formula; symmetry; theory; remark; energy of mixing from NaNb2O5 and LiNb2O5 in the Cmmm structure [meV/atom]
ordered Na0.5Li0.5Nb2O5; C2/m, No. 12; SevenNet-l3i5 (machine-learned potential); doubtful: the cell and its end members may not have kept one structure; -1.189